Simulation summary

[vdW-DF-C09] NbPtS₄, 2D sheet, in-plane strain: +2.4%, biaxial: E_vac − EF = 5.38 eV
[PBE+U] Cu4MnF7 (F-43m): magnetic moment = 0.33 μB/atom